## beryllium zinc selenide Be3ZnSe4 (P-43m), pressure: 2.5 GPa
vdW-DF3-opt1 results
lowest zone-center optical phonon frequency (negative if imaginary): 97.18 1/cm